{"formula": "clean amorphous Al2O3 surface", "case": "C atom (bonded to H and 2 C; C-C 1.38 to 1.39 Å; one of 2 alike) of intact adsorbed pyridine, coverage 0.90 per nm²", "xc": "r2SCAN ΔSCF on r2SCAN+rVV10 geometries", "remark": "one small patch, and a learned potential made the glass; a bond of the surface opens; less sure, as electrons probably drifted into a level that the hole pulls down", "C 1s BE (vs. E_vac of the adsorbate-free surface, one-point calibration to experiment) [eV]": 292.01}
{"formula": "bare Pt(111)", "case": "C atom (bonded to 3 H and C; C-C 1.49 Å) of intact adsorbed acetylacetone (enol), coverage 0.94 per nm²", "xc": "PBEsol ΔSCF on r2SCAN+rVV10 geometries", "remark": "its lab check passed, but had no case like this", "C 1s BE (vs. EF, one-point calibration to experiment) [eV]": 284.43}
{"formula": "(101) face of alpha-cristobalite SiO2 carrying 4.9 hydroxyls per square nanometre as single silanols", "case": "C atom (in a molecule with no bond to the surface; bonded to 3 H and N; one of 8 alike) of intact adsorbed Mo(NMe2)4, coverage 0.61 per nm²", "xc": "HSE06 ΔSCF on r2SCAN+rVV10 geometries", "remark": "its lab check passed, but had no case like this", "C 1s BE (vs. E_vac of the adsorbate-free surface, one-point calibration to experiment) [eV]": 290.72}
{"formula": "pristine β-Ga2O3(010)", "case": "C atom (in C2H6Al; bonded to 3 H and Al) of reacted AlMe3 (split into C2H6Al (on Ga and O) and CH3 (on Ga)), coverage 0.73 per nm²", "xc": "r2SCAN ΔSCF on r2SCAN+rVV10 geometries", "remark": "its lab check passed, but had no case like this; the surface is metastable, as it has a lower form; other products may be lower", "C 1s BE (vs. E_vac of the adsorbate-free surface, one-point calibration to experiment) [eV]": 289.46}
{"formula": "clean Si(100)-p(2×2) with buckled dimers", "case": "C atom (bonded to 2 C and O) of intact adsorbed phenol, coverage 0.85 per nm²", "xc": "PBEsol ΔSCF on r2SCAN+rVV10 geometries", "remark": "less sure, as electrons probably drifted into a level that the hole pulls down", "C 1s BE (vs. E_vac of the adsorbate-free surface, one-point calibration to experiment) [eV]": 290.80}
{"formula": "pristine β-Si3N4(10-10)", "case": "C atom (bonded to 2 H, C and S) of intact adsorbed EtSH, coverage 0.76 per nm²", "xc": "PBEsol ΔSCF on r2SCAN+rVV10 geometries", "remark": "its lab check passed, but had no case like this; less sure, as electrons probably drifted into a level that the hole pulls down", "C 1s BE (vs. E_vac of the adsorbate-free surface, one-point calibration to experiment) [eV]": 292.12}
{"formula": "uncovered (111) face of iridium", "case": "C atom (in CO; bonded to O, and to Ir of the surface) of the adsorbed product of the step W(CO)6 → W(CO)5* + CO*, coverage 0.98 per nm²", "xc": "PBEsol ΔSCF on r2SCAN+rVV10 geometries", "remark": "its lab check passed, but had no case like this; the product may have lower forms", "C 1s BE (vs. EF, one-point calibration to experiment) [eV]": 286.14}
{"formula": "OH-terminated m-ZrO2(-111) (4.5 bridging OH nm⁻²)", "case": "C atom (in C11H19O2; bonded to H and 2 C) of reacted 2,2,6,6-tetramethyl-3,5-heptanedione (enol) (split into C11H19O2 (on Zr) and H (on O)), coverage 0.56 per nm²", "xc": "PBEsol ΔSCF on r2SCAN+rVV10 geometries", "remark": "its lab check passed, but had no case like this; other products may be lower", "C 1s BE (vs. E_vac of the adsorbate-free surface, one-point calibration to experiment) [eV]": 289.00}
{"formula": "clean (111) facet of bixbyite-structured In2O3", "case": "C atom (bonded to 2 H, N and C; C-N 1.46 Å, C-C 1.53 Å; one of 3 alike) of intact adsorbed Hf(NEtMe)4, coverage 0.56 per nm²", "xc": "r2SCAN ΔSCF on r2SCAN+rVV10 geometries", "remark": "its lab check passed, but had no case like this", "C 1s BE (vs. E_vac of the adsorbate-free surface, one-point calibration to experiment) [eV]": 290.82}
{"formula": "clean C54-TiSi2(001)", "case": "C atom (bonded to 3 H and C; one of 6 alike) of intact adsorbed Ti(OiPr)4, coverage 0.64 per nm²", "xc": "r2SCAN ΔSCF on r2SCAN+rVV10 geometries", "remark": "its lab check passed, but had no case like this; the thin slab distorts; the surface is metastable, as it has a lower form; the hole is probably overscreened in this small cell; a charge-transfer final state, so the main line may lie higher", "C 1s BE (vs. EF, one-point calibration to experiment) [eV]": 285.33}
{"formula": "amorphous HfO2 with 6.7 OH per nm²", "case": "C atom (in a molecule with no bond to the surface; bonded to O and Mo; one of 6 alike) of intact adsorbed Mo(CO)6, coverage 0.84 per nm²", "xc": "r2SCAN ΔSCF on r2SCAN+rVV10 geometries", "remark": "its lab check passed, but had no case like this; one small patch, and a learned potential made the glass; less sure, as electrons probably drifted into a level that the hole pulls down", "C 1s BE (vs. E_vac of the adsorbate-free surface, one-point calibration to experiment) [eV]": 292.56}
{"formula": "hydroxylated wurtzite ZnO(0001), with 5.6 bridging OH per nm²", "case": "C atom (in C2H3O2; bonded to 2 O and C) of the adsorbed product of the step OH* + AcOH → OAc* + H2O, coverage 0.92 per nm²", "xc": "HSE06 ΔSCF on r2SCAN+rVV10 geometries", "remark": "the slab has an unscreened polarization field; the slab's own field lowers the top's lines by roughly 0.2 eV against the substrate's; the product may have lower forms; less sure, as electrons probably drifted into a level that the hole pulls down", "C 1s BE (vs. E_vac of the adsorbate-free surface, one-point calibration to experiment) [eV]": 292.12}
{"formula": "uncovered (0001) face of cobalt", "case": "C atom (in CH3; bonded to 3 H, and to 3 Co of the surface) of the adsorbed product of the step InMe3 → InMe2* + Me*, coverage 1.19 per nm²", "xc": "r2SCAN ΔSCF on r2SCAN+rVV10 geometries", "remark": "its lab check passed, but had no case like this; the product may have lower forms", "C 1s BE (vs. EF, one-point calibration to experiment) [eV]": 283.74}
{"formula": "bare θ-TaN(0001), ending in Ta", "case": "C atom (in C4H12NSi; bonded to 3 H and Si) of reacted SiMe3(NMe2) (split into C4H12NSi (on Ta), CH2 (on Ta) and H (on Ta)), coverage 1.12 per nm²", "xc": "r2SCAN ΔSCF on r2SCAN+rVV10 geometries", "remark": "its lab check passed, but had no case like this; the surface is metastable, as it has a lower form; other products may be lower", "C 1s BE (vs. EF, one-point calibration to experiment) [eV]": 284.03}
{"formula": "clean AlN(10-10)", "case": "C atom (in C6H16NSi; bonded to H, 2 C and N; one of 2 alike) of reacted SiH3(NiPr2) (split into C6H16NSi (on Al and N) and H (on Al)), coverage 1.08 per nm²", "xc": "r2SCAN ΔSCF on r2SCAN+rVV10 geometries", "remark": "its lab check passed, but had no case like this; other products may be lower", "C 1s BE (vs. E_vac of the adsorbate-free surface, one-point calibration to experiment) [eV]": 291.63}
{"formula": "bare Ta(110)", "case": "C atom (in C2H5Ga; bonded to 3 H and C) of reacted GaEt3 (split into C2H5Ga (on Ta), C2H5 (on Ta), C2H4 (on Ta) and H (on Ta)), coverage 0.81 per nm²", "xc": "RPBE ΔSCF on r2SCAN+rVV10 geometries", "remark": "its lab check passed, but had no case like this; other products may be lower; the hole is probably overscreened in this small cell; a charge-transfer final state, so the main line may lie higher", "C 1s BE (vs. EF, one-point calibration to experiment) [eV]": 284.95}